According to r2SCAN, from the elastic constants, ScAl3N4 [Amm2] has a polycrystalline P-wave velocity VP of 9.61 km s⁻¹, a vt (polycrystal) of 5.16 km s⁻¹ and a Debye temperature θD calculated from elastic constants of 750 K.
According to r2SCAN, from the elastic constants, wurtzite-derived Zn2PN3 has a polycrystalline P-wave velocity VP of 7.88 km s⁻¹, a vt (polycrystal) of 4.41 km s⁻¹ and a Debye temperature θD calculated from elastic constants of 668 K.